Formula; Case; Theory; Remark; Segregation energy from a substitutional site in bulk CuAl2 (negative if bound) (most stable site) [eV]
Si on the Cu site at the (101)[010] symmetric tilt grain boundary in θ-CuAl2; one impurity atom per 0.92 nm²; RPBE; "not checked against measurements; a lower structure of the clean boundary exists"; 0.09